We ran r²SCAN+rVV10 on (001)-oriented polar orthorhombic ZrO2 (space group Pca2_1) between short-circuited titanium-terminated TiN(111) electrodes (8 cation planes thick, rock-salt TiN strained to fit the film, abrupt single-domain model, polarization counted from cubic fluorite, with 1/2 O added for each outermost cation at its top interface, polarized away from the top interface) (remark: not checked against measurements) and found that its out-of-plane strain εzz in the middle of the film (vs. bulk at the same in-plane lattice constants) is 0.1 % and its mean bulk cation–anion polar displacement along the out-of-plane direction is 0.29 Å.
We ran ωB97M-V//ωB97X-D3(BJ) on the gas-phase oxidative addition MoHCp(CO)2 + Si2H6 → MoH(SiH3)2Cp(CO)2 (remark: this method missed its lab check on activation energies) and found that its enthalpic barrier at 298 K from infinitely separated reactants along the singlet reaction path is -34.7 kJ/mol.